DFT results

crystal; symmetry; method; remark; formation enthalpy [eV/atom]
La4Sc; I4/m; DFT-r2SCAN; -; 0.03
tetragonal AlLa2Y; I-4m2; r2SCAN+SOC; -; -0.16
RbNaZnO2; I4mm; DFT-HSE06; -; -1.18
trigonal Li2HfBr6; P-31m; PET-OMAD-S+D3(BJ) (machine-learned potential); -; -1.74
AgInTeSe; P1; DFT-r2SCAN; -; -0.35
tetragonal SnTe3; P4/mmm; DFT (LDA); -; -0.09
rhombohedral SrZnO2; R-3m; DFT-r2SCAN; -; -2.18
Sc2RuAgC; P4/mmm; RPA@r2SCAN; -; -0.40
orthorhombic K2PdO2; Cmc21; DFT-PBEsol; -; -1.07
cubic Ba2SrSeO6; Fm-3m; DFT-PBEsol; -; -2.25
cubic Nb3Ru; Fm-3m; WC; -; -0.21
monoclinic GaBiS2; P2/c; r2SCAN+rVV10; doubtful: it includes the strain energy of another functional's geometry; -0.58
rhombohedral LuNiCuZn; R3m; DFT-r2SCAN; -; -0.30
rhombohedral RbAgF2; R-3m; DFT-r2SCAN; -; -1.95
AgGaSSe; I212121; WC; doubtful: it includes the strain energy of another functional's geometry; -0.46
hexagonal CaSb; P63/mmc; TM; -; -0.91
Zn3CdO4; Pmmm; MACE-MPA-0 (machine-learned potential); -; -1.32
La3LuAu4O4; I4mm; SevenNet-l3i5 (machine-learned potential); -; -2.18
orthorhombic LaAuZn2Al; Imm2; PET-OMat-S (machine-learned potential); -; -0.54
tetragonal BaMgIn3; I4mm; DFT-PBEsol; -; -0.37
cubic ScRuCoIn; F-43m; rSCAN; doubtful: it includes the strain energy of another functional's geometry; -0.24
orthorhombic SbPO4; Cmcm; SevenNet-l3i5 (machine-learned potential); -; -1.87
Zn3BN3; P4/mmm; DFT (LDA); -; -0.22
tetragonal ordered ZrCuGe0.5Si0.5P; P-4m2; DFT-HSE06; doubtful: it includes the strain energy of another functional's geometry; -0.80